crystal  symmetry  case  functional  remark  result
K$_{3}$TiNb$_{2}$O$_{9}$  P$\bar{3}$m1  -  DFT (LDA)  -  electronic DOS in a window of about ±0.4 eV centered on the Fermi energy 0.363 states/eV per atom
AsSe$_{2}$  -  Va$_{Se}^{0}$ center (next to 1 As) in a sheet, calculated in a cell of 30 atoms  mBEEF  doubtful  valence band maximum below the vacuum level 5.46 eV